DFT results

orthorhombic InO4V / r2SCAN+U / E_f: -2.21 eV per atom
BaZrN2 [Pna21] / r2SCAN meta-GGA / E_f: -1.48 eV per atom
triclinic SiTe7Y6 [P-1, no. 2] / r2SCAN+rVV10 / E_f: -1.57 eV per atom
monoclinic AlC3GaTi4 [P2/m, no. 10] / r2SCAN meta-GGA / E_f: -0.81 eV per atom
tetragonal InLiO2 / r2SCAN+rVV10 / E_f: -2.00 eV per atom
Mg2BeB5 [R-3m] / r2SCAN meta-GGA / E_f: -0.13 eV per atom
Zr6TlAl6C9Sb2 [P-3m1] / r2SCAN+rVV10 / E_f: -0.58 eV per atom
cubic Pt4Si4Ti3V [P-43m, no. 215] / r2SCAN meta-GGA / E_f: -0.93 eV per atom
monoclinic C11Lu6Nb6 [C2/m, no. 12] / r2SCAN meta-GGA / E_f: -0.53 eV per atom
tetragonal BeMgS2 [I-42d, no. 122] / r2SCANh / E_f: -1.41 eV per atom
tetragonal CdCsGeLiP4 [I-4, no. 82] / r2SCAN+rVV10 / E_f: -0.39 eV per atom
LaRuIrSi2 [I-4m2] / r2SCAN meta-GGA / E_f: -1.06 eV per atom